With r²SCAN+rVV10, we obtain for the band of the Si-O stretch of O bonded to Hf and Si (one mode per cell) at the reacting site after the step O-H* + Hf(MeCp)2Me(OMe) → O-Hf(MeCp)2(OMe)* + CH4 on α-cristobalite SiO2(101) with 4.9 single silanols per nm² (1.6 nm² cell) (remark: the product may have lower forms) a d_avg of the bonds involved in the stretching mode of 1.596 Å, a bond-projected interatomic force constant in Cartesian coordinates of 28.7 eV/Å² and a band composition (share of the assigned motion) of 50 %.